First-principles data

| formula | functional | remark | result |
|---|---|---|---|
| CdGeAs2 (101) with an AgAlSe2 (101) overlayer, lattice match 2 | r2SCAN+rVV10 | this method missed its lab check | hole barrier from AgAlSe2 into CdGeAs2 -1.26 eV; electron barrier from CdGeAs2 into AgAlSe2 0.39 eV |
| ErS/diamond (111) Schottky junction | r2SCAN | - | interfacial energy 3.24 J/m2 |